crystal  symmetry  system  functional  remark  result
AlN(10-10) fully covered with Al–NH2 and N–H groups (one adsorbate per top-layer Al or N)  -  band of the scissor of NH2 bonded to Hf (mixed with the scissor of NH2 bonded to Al; 3 modes per cell) at the reacting site before the step N-H* + N-Hf(NH2)3* → (N)2Hf(NH2)2* + NH3 (earlier: HfCl4 binds at N-H and loses Cl as HCl, then NH3 replaces the grafted group's Cl with NH2, releasing HCl (three times)), cell covering 0.9 square nanometres  r2SCAN+rVV10  not checked against measurements  infrared intensity (per cell, field normal to the surface) 35 km/mol
transfer of one H atom from adsorbed Cp to the Ir(100) surface to leave adsorbed cyclo[CCHCHCHCH]  -  -  harmonic transition-state theory on r2SCAN+rVV10//rev-vdW-DF2  the same calculation in rev-vdW-DF2 missed its lab check on barriers  log10 of the forward rate constant in s⁻¹ (200 °C) 0.8; log10 of the forward rate constant in s⁻¹ (300 °C) 3.0; log10 of the forward rate constant in s⁻¹ (400 °C) 4.6; log10 of the backward rate constant in s⁻¹ (300 °C, per site at unit coverages) 6.3
amorphous SiO2 with 4.1 OH per nm²  -  reaction O-H* + Zr(NMe2)4 → O-Zr(NMe2)3* + HNMe2 (first ligand exchange), 1.45 nm² cell  HSE06-D3(BJ)//r2SCAN+rVV10 with a ωB97M-V cluster correction  r2SCAN+rVV10 missed its lab check on barriers; a higher saddle may lie on the way; a lower path may exist; one patch of a glass that a learned potential made; other bonds change too; the saddle covers only a later part of the step  activation barrier (from the start of the path) 0.17 eV; transition-state energy (relative to the separated reactants) -2.50 eV; overall barrier (largest rise from any state to a later one, desorption included) 0.91 eV
HfO2  -  lattice Hf atom given an initial recoil energy, baddeleyite-type P2_1/c (a < b < c, β = 99°), 7-fold coordinated by O, 192 atoms, T = 0 K, PKA direction [-1 -0.09 0.02], 47° from the direction toward a bonded neighbour, passing 0.8 Å from the O atom 3.5 Å ahead  r2SCAN molecular dynamics  this method missed its lab check in oxides  threshold displacement energy (for any lasting damage) 49.1 eV; threshold displacement energy (for a Frenkel pair, not necessarily of the struck atom) 49.1 eV
β-Si3N4  No. 176  Se_N, N 2c site on the threefold axis, -1 charge state, free-carrier scattering neglected, defect concentration 1 × 10²⁰ cm⁻³, directionally averaged  PBEsol (partly with r2SCAN force constants) + T-matrix and Boltzmann transport  the same calculation in r2SCAN missed its lab check on dopants that give free carriers; the defect's scattering is probably a little low; may not be converged in the phonon mesh; this method makes the pure crystal's conductivity far too high  lattice thermal conductivity at 200 K 83.2 W/(m K); lattice thermal conductivity at 400 K 49.6 W/(m K); lattice thermal conductivity at 600 K 36.7 W/(m K)
In2O3 with an amorphous structure  -  O atom (bonded to 4 In; 3.24 Å from the defect) at an O vacancy (charge 0; the missing O was bonded to 4 In; nearest metals In at 1.9 Å, In at 2.1 Å, In at 2.3 Å, In at 2.8 Å and In at 3.9 Å)  r²SCAN  such values missed their lab check; a learned potential made the glass; the structure isn't a minimum in HSE06; it may ionize in a larger cell  quadrupole coupling C_Q of ¹⁷O 3.14 MHz; field-gradient asymmetry η 0.47
a-InGaZnO4 surface at a coverage of 6.9 OH/nm²  -  band of the bend of OH bonded to Ga (the higher in wavenumber of 2 such; one mode per cell) at the reacting site before the step O-H* + AlMe3 → O-AlMe2* + CH4, cell covering 1.2 square nanometres  rev-vdW-DF2  not checked against measurements; one small patch, and a learned potential made the glass  infrared intensity (per cell, field normal to the surface) 12 km/mol
S-containing (21-31) twin boundary (TB) in HCP Ru  -  solute coverage of 1.07 nm⁻²  RPBE  the same calculation in r2SCAN missed its lab check  segregation energy from its most stable site in bulk Ru (negative if bound) (most stable site) -2.28 eV
the reaction SiH2Cl2* → SiHCl2* + H* on Si-terminated NiSi2(111) precovered with 15.6 Ni per nm²  -  1.15 nm² cell  RPBE//rev-vdW-DF2  an adsorbed state may be short-lived; it may split as it lands; the top lies below the separated reactants or products  activation barrier from the adsorbed reactant 0.08 eV
diamond-cubic Ge  No. 227  Bi_Ge-As_Ge, lowest-energy configuration for each charge state  HSE  the pair may not be bound  change in formation energy at a hydrostatic volume change of -1.5% (charge +2, Fermi level at the valence band top) 140 meV; change in formation energy at a hydrostatic volume change of +1.5% (charge +2, Fermi level at the valence band top) -135 meV; change in formation energy at -2% biaxial strain in the (001) plane in the most favourable orientation (charge +2, Fermi level at the valence band top) 439 meV; change in formation energy at +2% biaxial strain in the (001) plane in the most favourable orientation (charge +2, Fermi level at the valence band top) 116 meV; change in formation energy at -1% strain under uniaxial stress along [110] in the most favourable orientation (charge +2, Fermi level at the valence band top) 192 meV; change in formation energy at +1% strain under uniaxial stress along [110] in the most favourable orientation (charge +2, Fermi level at the valence band top) 26 meV
OH-terminated α-Al2O3(0001) with 15.3 bridging OH nm⁻²  -  band of the O-H stretch of hydrogen-bonded OH bonded to two Al (the higher in wavenumber of 2 such; one mode per cell) at the reacting site before the step O-SiMe3* + Al2Me6 → O-Al2Me5* + SiMe4 (earlier: SiMe3(NMe2) binds at O-H and loses NMe2 as HNMe2), cell covering 1.4 square nanometres  r2SCAN+rVV10  such values missed their lab check in r2SCAN+rVV10  harmonic wavenumber 3861 cm-1; harmonic wavenumber with D in place of H 2810 cm-1
hydroxylated monoclinic-phase ZrO2 (-111), bridging OH site density 4.5 per nm²  -  reaction O-H* + O-ZrBr3* → (O)2ZrBr2* + HBr (later ligand exchange; following O-H* + ZrBr4 → O-ZrBr3* + HBr; the grafted Zr is bonded to two O and one OH of the surface), cell cross-section 1.33 nm² parallel to the surface  transition-state theory on RPBE//r2SCAN+rVV10  r2SCAN+rVV10 missed its lab check on barriers; may be largely strain; the products lie above the transition state; the saddle may be that of another motion  log10 of the rate constant of crossing the barrier in s⁻¹ (from an intermediate, 100 °C) -3.6; log10 of the rate constant of crossing the barrier in s⁻¹ (from an intermediate, 200 °C) 0.0; log10 of the rate constant of crossing the barrier in s⁻¹ (from an intermediate, 300 °C) 2.4; log10 of the rate constant of crossing the barrier in s⁻¹ (from an intermediate, 400 °C) 4.0
dissociation of adsorbed SiHF2 into adsorbed SiF2 and H on Rh(100)  -  -  harmonic transition-state theory on optB88-vdW//rev-vdW-DF2  the same calculation in rev-vdW-DF2 missed its lab check on barriers; no saddle was found on the path  log10 of the forward rate constant in s⁻¹ (200 °C) 13.0; log10 of the forward rate constant in s⁻¹ (300 °C) 13.1; log10 of the forward rate constant in s⁻¹ (400 °C) 13.1; log10 of the backward rate constant in s⁻¹ (300 °C, per site at unit coverages) 4.4
B3-type GaN with Sb at 16.7% cation-site occupancy  -  fully relaxed Ga40Sb8N48 supercell, one special quasi-random structure  GGA-PBEsol  not checked against measurements  lattice constant a 4.604 Å
cubic AlSb  No. 216  Si substituting for Al at the Al core of a 30° Shockley partial, Burgers vector 1/6⟨112⟩, line along ⟨110⟩, glide plane (111), core structure: glide set, with its core atoms paired along the line, one defect per 17.5 Å of line  r²SCAN  -  distance from Si to its nearest atom (in the bulk, charge +1) 2.63 Å; Löwdin charge of Si (in the bulk, charge +1) 0.06 e
Pt_i in amorphous Si3N4  -  charge state 0, averaged over the lowest-energy site in each cell  r²SCAN  a learned potential made the glass; the guest binds to a flaw of the glass in some cells  Bader charge of Pt -0.34 e; net spin moment 0.0 μB
neutral hydrolysis in water of the Si–C linkage in SiF3–C2H5 (cluster model of a low-k film as made or after plasma exposure)  -  3 additional explicit water molecules, pure water, associative mechanism  PBE0-D3(BJ)/SMD//B3LYP-D4  this method missed its lab check  Gibbs energy of the reactant complex relative to the separated reactants (25 °C) 23.8 kJ/mol; Gibbs energy of the intermediate relative to the separated reactants (adduct, 25 °C) 35.6 kJ/mol; Gibbs energy of the second transition state relative to the separated reactants (Si-C breaks and 2 H transfers, 25 °C) 144.0 kJ/mol; Gibbs energy of the product complex relative to the separated reactants (25 °C) -63.3 kJ/mol
a-InGaO (In:Ga = 1:2)  -  O atom (bonded to 3 Ga; 3.31 Å from the defect) at interstitial H (charge -1; as H on metal; nearest metals In at 1.8 Å, In at 1.9 Å, Ga at 2.6 Å, Ga at 3.0 Å and Ga at 3.1 Å)  r²SCAN  such values missed their lab check; a learned potential made the glass; usually not the lowest form at this charge; includes a lasting rearrangement of the glass  quadrupole coupling C_Q of ¹⁷O 5.00 MHz; field-gradient asymmetry η 0.65
wurtzite GaN  No. 186  Si_Ga-Cd_Ga, charge 0, atom: Cd with 4 N at 2.17 to 2.23 Å, part of the defect  HSE06 ΔSCF on r2SCAN geometries  such values missed their lab check, which had only other elements  core-level Cd 3d binding-energy shift (relative to Cd on Ga's site at charge -1) 0.52 eV
H-terminated Si0.5Ge0.5(100)-(2×1), one H per dimer atom, with F replacing H at 4.9 nm⁻²  -  recoil ejection of F from the surface, outermost F atom with 1 F-Si bond to the surface, recoil along the outward surface normal, 1.22 nm² cell, 0 K  RPBE on r2SCAN geometries  not checked against measurements  frozen-atom removal energy (to take neutral F far away with every atom frozen) 6.38 eV
a-InZnO (In:Zn = 1:2)  -  O atom (bonded to 3 In and 1 Zn; 3.23 Å from the defect) at interstitial H (charge +1; as a hydroxyl; nearest metals Zn at 2.2 Å, Zn at 2.5 Å, In at 2.6 Å, In at 2.6 Å and In at 2.8 Å)  LAK on r2SCAN geometries  such values missed their lab check; a learned potential made the glass  quadrupole coupling C_Q of ¹⁷O -1.96 MHz
second activated complex formed as HCl splits the molybdenum–oxygen bond of MoO2(OH)-OMoO2OH (a cluster mimicking MoO3) in aqueous solution  -  3 further explicit waters, etchant at 1 mol/L, its parts already together, a path on which the metal first binds the new group; at this point: Mo-O breaks and H transfer  ωB97M-V/SMD//B3LYP-D4  -  Mo-O Wiberg bond order (bond to the leaving group) 0.08; intrinsic atomic orbital charge on the central Mo 1.79 e; intrinsic atomic orbital charge on the leaving O -0.63 e
NH adlayer on the Al/Cu-terminated (001) surface of η2-CuAl (axis setting b < c < a)  -  1.23 nm² of surface per periodic cell  rev-vdW-DF2  -  work function (0.8 per nm²) 3.83 eV; mean Bader charge per adsorbate (0.8 per nm²) -1.45 e
hydroxylated bixbyite Y2O3(111), with 3.1 bridging OH per nm²  -  C atom (in C2H3O2; bonded to 3 H and C) of reacted acetic acid (split into C2H3O2 (on Y) and H (on O)), coverage 0.52 per nm²  r2SCAN on r2SCAN+rVV10 geometries  other products may be lower  Bader charge of C (ground state) -0.02 e; Bader charge of C (with the core hole, counting its charge) -1.10 e; adsorbate's gain of Bader electrons with the core hole (which overstates the charge transfer) 0.10
wurtzite ZnO  No. 186  V_O-S_O, total magnetic moment 0 μB for q = +2 and 1 μB for q = +1, metastable configuration at q = +1  HISS  one charge is never the lowest (negative U); from an extrapolated curve; such barriers missed their lab check, and real ones can be far lower  classical capture barrier from the configuration-coordinate curves (electron capture at charge +2) 0.03 eV; Marcus capture barrier (electron capture at charge +2) 0.04 eV; Marcus capture barrier (hole capture at charge +1) 0.31 eV
single-layer SnS-type SiGeSe2 with upper Si/Se and lower Ge/Se atoms  -  paraelectric reference structure, own optimized lattice constants  LDA  not checked against measurements; the gap closes, so it's sensitive to the k-mesh  energy relative to the polar form 35.37 meV per 4-atom cell
short-circuited Nb(110)/Pca2_1-HfO2(001)/Nb(110) heterostructure  -  film thickness 8 cation planes, BCC Nb electrodes strained to the film, sharp interfaces, single domain, cubic fluorite reference for P  PBEsol on r2SCAN+rVV10 geometries  not checked against measurements  out-of-plane electric field in the film (negative if it opposes the polarization) 2.6 MV/cm
an O vacancy with added 2 H near the interface of Al2O3 on GaN(0001)  -  1.1 Å into the amorphous Al2O3 from interface 1, the Ga face, (0001), of GaN against Al2O3  TASK  one site in one model; a metastable level in HSE06; the same calculation in HSE06 missed its lab check  transition level above valence band of GaN (+2/+1) 2.80 eV; transition level above valence band of GaN (+1/0) 0.82 eV
β-Ga2O3  -  Ge_Ga-F_O, charge 0, on the O site with 3 Ga at 1.84 to 1.94 Å and the Ga site with 4 O at 1.84 to 1.87 Å, atom: F with 2 Ga at 1.84 to 1.93 Å and 1 O at 2.38 Å, part of the defect  r²SCAN  -  Bader charge of F (ground state) -0.80 e
rutile TiO2  No. 136  F_O-Al_Ti, charge -1, spin 1/2, about C1 symmetry, nucleus: O with 3 Ti at 1.88 to 2.03 Å, 2.03 Å from the atom with the most spin, mean of 2 alike  r2SCAN on HSE06 geometries  -  quadrupole coupling eQVzz/h of ¹⁷O 1.20 MHz; net spin on the atom (in its Voronoi cell) 0.010 electrons
adlayer of atomic Ni on Ni/Si-terminated NiSi(010) (axes b < a < c)  -  1.16 nm² of surface per periodic cell  rev-vdW-DF2  the surface itself rearranges; at best metastable in rev-vdW-DF2; lies above a mixture of thinner and denser layers in rev-vdW-DF2; may be far too high, as forms that rebuild the surface were set aside  work function (20.8 per nm²) 4.91 eV; mean Bader charge per adsorbate (20.8 per nm²) -0.15 e
ZnO:Sc with compensating cation vacancies, layered hexagonal with the layers fixed flat, cation-site fractions 8.33% Sc and 4.17% vacant  -  fully relaxed Zn42Sc4O48 supercell, one special quasi-random structure  GGA-PBEsol  -  lattice constant a 3.424 Å; lattice constant c 4.492 Å